First-principles data

crystal; symmetry; method; result
Sr2MgPt2In3; Cm; DFT-r2SCAN; "imaginary part of the interband dielectric function at 0.5 eV 67; imaginary part of the interband dielectric function at 0.75 eV 34; imaginary part of the interband dielectric function at 1 eV 29; imaginary part of the interband dielectric function at 1.25 eV 20; imaginary part of the interband dielectric function at 1.5 eV 20; imaginary part of the interband dielectric function at 2 eV 12"
La₂Pd₄GaGe₃; P4̄m2; DFT-r2SCAN; "imaginary part of the interband dielectric function at 3 eV 6.9; imaginary part of the interband dielectric function at 5 eV 7.8"